## ZrSr$_2$O$_4$ (Pbam), +1% biaxial strain in the (010) plane
MACE-MPA-0+D3(BJ) (machine-learned potential) results
energy relative to the unstrained structure: 1.758 meV per atom
average in-plane stress (tensile positive): 1.841 GPa

## Co$_2$FeMn (Imm2), +1.2% biaxial strain in the (001) plane
MEAM (force field) results
energy relative to the unstrained structure: 3.426 meV per atom
average in-plane stress (tensile positive): 3.883 GPa

## zinc-blende boron monophosphide, +1.5% biaxial strain in the (001) plane
DFT-PBE results
energy relative to the unstrained structure: 6.112 meV per atom
average in-plane stress (tensile positive): 5.419 GPa

## Pb$_3$S$_2$Se (Immm), -1.5% uniaxial strain along [100]
DFT-PBEsol results
energy relative to the unstrained structure: 1.170 meV per atom
tension-positive uniaxial stress: -0.923 GPa